{"compound": "clean (100) surface of tungsten", "system": "one impact of a neutral 8 eV He atom, incident along the normal, on a line that passes 1.41 Å from W at the top and 1.74 Å from W at the top, slab at 0 K", "method": "r2SCAN molecular dynamics", "remark": "the total energy wasn't well conserved; the error in the total energy is over a tenth of the energy lost; one trajectory, not a mean", "kinetic energy of all atoms neither sputtered nor reflected at the end of the run (115 fs) [eV]": 0.34, "ΔE_pot(t_end = 115 fs) [eV]": 0.30, "E_diss (damping into the surrounding solid, end of the 115 fs run) [eV]": 0.03}
{"compound": "rearranged form of amorphous SiO2 with F", "system": "one impact of a neutral 50 eV Ar atom, incident along the normal, aimed at a point 0.1 Å from the middle of the widest gap between the top atoms, on a line that passes 1.84 Å from F 0.5 Å below the top and 1.56 Å from O 1.2 Å below the top, slab at 0 K", "method": "r2SCAN molecular dynamics", "remark": "one trajectory, not a mean; a learned potential made the glass", "kinetic energy of all atoms neither sputtered nor reflected at the end of the run (254 fs) [eV]": 14.54, "ΔE_pot(t_end = 254 fs) [eV]": 24.32, "E_diss (damping into the surrounding solid, end of the 254 fs run) [eV]": 11.94}
{"compound": "clean (100) surface of silicon with buckled dimers in a p(2×2) arrangement", "system": "one impact of a neutral 15 eV Ar atom, incident along the normal, on a line that passes 1.79 Å from Si at the top and 0.84 Å from Si 1.4 Å below the top, slab at 0 K", "method": "r2SCAN molecular dynamics", "remark": "one trajectory, not a mean", "kinetic energy of all atoms neither sputtered nor reflected at the end of the run (297 fs) [eV]": 4.97, "ΔE_pot(t_end = 297 fs) [eV]": 5.13, "E_diss (damping into the surrounding solid, end of the 297 fs run) [eV]": 2.07}
{"compound": "clean (111) surface of platinum", "system": "one impact of a neutral 6.8 eV Xe atom, incident at 30° from the normal, on a line that passes 1.00 Å from Pt at the top and 1.90 Å from Pt at the top, slab at 0 K", "method": "r2SCAN molecular dynamics", "remark": "one trajectory, not a mean", "kinetic energy of all atoms neither sputtered nor reflected at the end of the run (406 fs) [eV]": 1.82, "ΔE_pot(t_end = 406 fs) [eV]": 1.36, "E_diss (damping into the surrounding solid, end of the 406 fs run) [eV]": 1.56}